Formula; Space group; expt.; Functional; Remark; Result
GaSrSbO5; C2/c; -; DFT-HSE06; -; "a-axis lattice thermal conductivity at room temperature (BTE, HSE06) 5.75 W/(m·K); κ_ph,b (300 K, HSE06 BTE) 4.71 W/(m·K); HSE06 κ_ph(300 K) along the crystallographic c axis from the Peierls–Boltzmann equation 5.68 W/(m·K); phonon mean free path at which the normalized cumulative κ_L reaches 0.5 (BTE with HSE06, T = 300 K) 32.9 nm; average isotopically pure lattice thermal conductivity at room temperature (BTE, HSE06) 5.85 W/(m·K); 4ph share of the total scattering rate of heat-carrying phonons at room temperature (HSE06 phonon BTE) 8.5 %"
Cd4OSe3; P-43m; -; DFT-HSE06; -; "a-axis lattice thermal conductivity at room temperature (BTE, HSE06) 3.33 W/(m·K); κ_ph,b (300 K, HSE06 BTE) 3.33 W/(m·K); HSE06 κ_ph(300 K) along the crystallographic c axis from the Peierls–Boltzmann equation 3.33 W/(m·K); phonon mean free path at which the normalized cumulative κ_L reaches 0.5 (BTE with HSE06, T = 300 K) 58.9 nm; average isotopically pure lattice thermal conductivity at room temperature (BTE, HSE06) 3.37 W/(m·K); 4ph share of the total scattering rate of heat-carrying phonons at room temperature (HSE06 phonon BTE) 20.9 %"
orthorhombic perovskite ScLaO3; -; -; DFT-HSE06; -; "a-axis lattice thermal conductivity at room temperature (BTE, HSE06) 4.57 W/(m·K); κ_ph,b (300 K, HSE06 BTE) 5.08 W/(m·K); HSE06 κ_ph(300 K) along the crystallographic c axis from the Peierls–Boltzmann equation 5.40 W/(m·K); phonon mean free path at which the normalized cumulative κ_L reaches 0.5 (BTE with HSE06, T = 300 K) 68.6 nm; average isotopically pure lattice thermal conductivity at room temperature (BTE, HSE06) 5.03 W/(m·K); 4ph share of the total scattering rate of heat-carrying phonons at room temperature (HSE06 phonon BTE) 8.8 %"
Al2Si2O7; C2/c; -; DFT-HSE06; -; "a-axis lattice thermal conductivity at room temperature (BTE, HSE06) 21.43 W/(m·K); κ_ph,b (300 K, HSE06 BTE) 20.17 W/(m·K); HSE06 κ_ph(300 K) along the crystallographic c axis from the Peierls–Boltzmann equation 23.62 W/(m·K); phonon mean free path at which the normalized cumulative κ_L reaches 0.5 (BTE with HSE06, T = 300 K) 141.9 nm; average isotopically pure lattice thermal conductivity at room temperature (BTE, HSE06) 21.90 W/(m·K); 4ph share of the total scattering rate of heat-carrying phonons at room temperature (HSE06 phonon BTE) 8.3 %"
BeMgTe2; I-42d; -; DFT-HSE06; -; "a-axis lattice thermal conductivity at room temperature (BTE, HSE06) 16.97 W/(m·K); κ_ph,b (300 K, HSE06 BTE) 16.97 W/(m·K); HSE06 κ_ph(300 K) along the crystallographic c axis from the Peierls–Boltzmann equation 14.78 W/(m·K); phonon mean free path at which the normalized cumulative κ_L reaches 0.5 (BTE with HSE06, T = 300 K) 100.8 nm; average isotopically pure lattice thermal conductivity at room temperature (BTE, HSE06) 18.60 W/(m·K); 4ph share of the total scattering rate of heat-carrying phonons at room temperature (HSE06 phonon BTE) 13.8 %"
Ag2BeGeO4; I-4; -; DFT-HSE06; -; "a-axis lattice thermal conductivity at room temperature (BTE, HSE06) 2.41 W/(m·K); κ_ph,b (300 K, HSE06 BTE) 2.41 W/(m·K); HSE06 κ_ph(300 K) along the crystallographic c axis from the Peierls–Boltzmann equation 1.74 W/(m·K); phonon mean free path at which the normalized cumulative κ_L reaches 0.5 (BTE with HSE06, T = 300 K) 16.3 nm; average isotopically pure lattice thermal conductivity at room temperature (BTE, HSE06) 2.19 W/(m·K); 4ph share of the total scattering rate of heat-carrying phonons at room temperature (HSE06 phonon BTE) 30.7 %"
Al2CaO4; Fd-3m; -; DFT-HSE06; -; "a-axis lattice thermal conductivity at room temperature (BTE, HSE06) 8.44 W/(m·K); κ_ph,b (300 K, HSE06 BTE) 8.44 W/(m·K); HSE06 κ_ph(300 K) along the crystallographic c axis from the Peierls–Boltzmann equation 8.44 W/(m·K); phonon mean free path at which the normalized cumulative κ_L reaches 0.5 (BTE with HSE06, T = 300 K) 20.6 nm; average isotopically pure lattice thermal conductivity at room temperature (BTE, HSE06) 8.47 W/(m·K); 4ph share of the total scattering rate of heat-carrying phonons at room temperature (HSE06 phonon BTE) 3.3 %"
Mg4Te3Se; P-4m2; -; DFT-HSE06; -; "a-axis lattice thermal conductivity at room temperature (BTE, HSE06) 11.97 W/(m·K); κ_ph,b (300 K, HSE06 BTE) 11.97 W/(m·K); HSE06 κ_ph(300 K) along the crystallographic c axis from the Peierls–Boltzmann equation 9.97 W/(m·K); phonon mean free path at which the normalized cumulative κ_L reaches 0.5 (BTE with HSE06, T = 300 K) 119.6 nm; average isotopically pure lattice thermal conductivity at room temperature (BTE, HSE06) 11.86 W/(m·K); 4ph share of the total scattering rate of heat-carrying phonons at room temperature (HSE06 phonon BTE) 15.5 %"
BiCa2F; P2_1/c; -; DFT-HSE06; -; "a-axis lattice thermal conductivity at room temperature (BTE, HSE06) 1.16 W/(m·K); κ_ph,b (300 K, HSE06 BTE) 1.23 W/(m·K); HSE06 κ_ph(300 K) along the crystallographic c axis from the Peierls–Boltzmann equation 1.03 W/(m·K); phonon mean free path at which the normalized cumulative κ_L reaches 0.5 (BTE with HSE06, T = 300 K) 22.2 nm; average isotopically pure lattice thermal conductivity at room temperature (BTE, HSE06) 1.14 W/(m·K); 4ph share of the total scattering rate of heat-carrying phonons at room temperature (HSE06 phonon BTE) 17.8 %"
Rb2NaCrF6; Fm-3m; -; DFT-HSE06; without scattering by spins; "a-axis lattice thermal conductivity at room temperature (BTE, HSE06) 2.03 W/(m·K); κ_ph,b (300 K, HSE06 BTE) 2.03 W/(m·K); HSE06 κ_ph(300 K) along the crystallographic c axis from the Peierls–Boltzmann equation 2.03 W/(m·K); average isotopically pure lattice thermal conductivity at room temperature (BTE, HSE06) 2.04 W/(m·K); lattice thermal conductivity (LTC) along the highest-LTC direction, HSE06-BTE, 300 K 2.03 W/(m·K)"
zinc-blende ZnS; -; thermal conductivity 27 W/(m K) (m-ZnS grade), thermal conductivity 0.26 W/(cm K) (zincblende, 300 K); DFT-HSE06; -; "a-axis lattice thermal conductivity at room temperature (BTE, HSE06) 35.46 W/(m·K); κ_ph,b (300 K, HSE06 BTE) 35.46 W/(m·K); HSE06 κ_ph(300 K) along the crystallographic c axis from the Peierls–Boltzmann equation 35.46 W/(m·K); phonon mean free path at which the normalized cumulative κ_L reaches 0.5 (BTE with HSE06, T = 300 K) 305.5 nm; average isotopically pure lattice thermal conductivity at room temperature (BTE, HSE06) 39.56 W/(m·K); 4ph share of the total scattering rate of heat-carrying phonons at room temperature (HSE06 phonon BTE) 17.5 %"
Al2Cu2Se3S; C2; -; DFT-HSE06; -; "a-axis lattice thermal conductivity at room temperature (BTE, HSE06) 5.49 W/(m·K); κ_ph,b (300 K, HSE06 BTE) 5.45 W/(m·K); HSE06 κ_ph(300 K) along the crystallographic c axis from the Peierls–Boltzmann equation 5.35 W/(m·K); phonon mean free path at which the normalized cumulative κ_L reaches 0.5 (BTE with HSE06, T = 300 K) 145.7 nm; average isotopically pure lattice thermal conductivity at room temperature (BTE, HSE06) 5.53 W/(m·K); 4ph share of the total scattering rate of heat-carrying phonons at room temperature (HSE06 phonon BTE) 14.0 %"